First-principles data

With r2SCAN-D4/SMD//B3LYP-D4 with 12 explicit outer waters, we obtain for the aqueous equilibrium [Ca(H2O)8]²⁺ + C10H12N2O8⁴⁻ ⇌ [Ca(C10H12N2O8)(H2O)2]²⁻ + 6 H2O (ligand, in any protonation state: ethylenediaminetetraacetate) (remark: the same calculation in ωB97M-V/SMD missed its lab check; the method's mean absolute error on like measurements is 2.9 log units) a log₁₀ K_bind (25 °C) of 27.4.

Calculations on [ZnI(H₂O)₅]⁺(aq) + I⁻(aq) ⇌ [ZnI₂(H₂O)₂](aq) + 3 H₂O with ωB97M-V/SMD//B3LYP-D4 with 12 explicit outer waters plus a DLPNO-CCSD(T) correction found without them (remark: the same calculation in ωB97M-V/SMD missed its lab check; the method's mean absolute error on like measurements is 2.3 log units) yield a log₁₀ K_bind (25 °C) of 2.1.

With r2SCAN-D4/SMD//B3LYP-D4 with no outer waters, we obtain for the reaction [Ge(H₂O)₄]²⁺ + C₂H₄NO₂⁻ ⇌ [Ge(C₂H₅NO₂)(OH)(H₂O)]⁺ + 2 H₂O in aqueous solution (ligand, in any protonation state: glycinate) (remark: the same calculation in ωB97M-V/SMD missed its lab check; the method's mean absolute error on like measurements is 10.1 log units) a log₁₀ K_bind (25 °C) of 28.0.

Calculations on the aqueous equilibrium [La(C2H3O2)(H2O)8]²⁺ + C2H3O2⁻ ⇌ [La(C2H3O2)2(H2O)5]⁺ + 3 H2O (ligand, in any protonation state: acetate) with PBE0-D3(BJ)/SMD//B3LYP-D4 with no outer waters (remark: the same calculation in ωB97M-V/SMD missed its lab check; the method's mean absolute error on like measurements is 10.0 log units) yield a log₁₀ K_bind (25 °C) of 6.5.

Calculations on [V(H₂O)₆]³⁺(aq) + C₄H₄O₆²⁻(aq) ⇌ [V(C₄H₄O₆)(H₂O)₄]⁺(aq) + 2 H₂O (ligand, in any protonation state: L-tartrate) with PBE0-D3(BJ)/SMD//B3LYP-D4 with 12 explicit outer waters (remark: the same calculation in ωB97M-V/SMD missed its lab check; the method's mean absolute error on like measurements is 3.3 log units) yield a log₁₀ K_bind (25 °C) of 8.1.